{"formula": "monoclinic Ag₃SiP₇", "sg": "P2₁/m", "xc": "r²SCAN", "theoretical min. direct gap [eV]": 0.668}
{"formula": "rhombohedral LiSbS₂", "sg": "R3̄m", "case": "-1% uniaxial strain along [11-20]", "xc": "PBEsol+D3", "theoretical min. direct gap [eV]": 0.857}
{"formula": "Zn8S7Se", "sg": "Pm", "xc": "HSE06@PBE", "theoretical min. direct gap [eV]": 2.865}
{"formula": "SnO2", "sg": "P3221", "xc": "GGA-PBEsol", "theoretical min. direct gap [eV]": 1.824, "expt.": "SnO2 (P42/mnm): band gap 3.5 eV (n-type electrode)"}
{"formula": "Ruddlesden-Popper distrontium titanate", "sg": "I4/mmm", "xc": "GGA-PBEsol", "theoretical min. direct gap [eV]": 2.125}
{"formula": "rhombohedral Cu₃AgO₂", "sg": "R3̄m", "xc": "LDA", "theoretical min. direct gap [eV]": 0.879}
{"formula": "rhombohedral ordered GaAs₀.₈Sb₀.₂", "sg": "R3m", "case": "+2.4% uniaxial strain along [0001]", "xc": "PBE0", "theoretical min. direct gap [eV]": 0.916}
{"formula": "trigonal SiH", "sg": "P3̄m1", "case": "-1% biaxial strain in the (0001) plane", "xc": "GW (G0W0@PBE)", "theoretical min. direct gap [eV]": 3.325}